First-principles data

Within HISS, F occupying the oxygen site in a-In2O3 (O site with original O–In bond lengths of 2.09, 2.14, 2.21 and 2.27 Å, E_F at the CBM, referenced to ½F2 and ½O2) (remark: a learned potential made the glass; not checked against measurements; one site in one model) is found to have a charged-state formation energy (q = +1) of -1.22 eV.